RPBE on r2SCAN geometries predicts that vacancy-assisted nickel migration in orthorhombic Si2Ti (Fddd) (replacing silicon, paired with a vacancy on the Si sublattice, a shortest and c longest axis, rich limits from elemental solids or vacancy formation energy falling to zero, secondary compounds ignored) (remark: the same calculation in r2SCAN missed its lab check; diffusion in real samples may be far faster) has an activation energy for diffusion including vacancy formation in the titanium-rich limit of 1.96 eV and an activation energy for diffusion including vacancy formation in the silicon-rich limit of 2.73 eV.
RPBE on r2SCAN geometries predicts that vacancy-mediated tantalum self-diffusion in hexagonal NTa (P-6m2) (self-diffusion, rich conditions limited only by precipitation of the pure elements or spontaneous vacancies, not by secondary compounds) (remark: the same calculation in r2SCAN missed its lab check; diffusion in real samples may be far faster) has an activation energy for diffusion including vacancy formation in the tantalum-rich limit of 6.70 eV and an activation energy for diffusion including vacancy formation in the nitrogen-rich limit of 4.81 eV.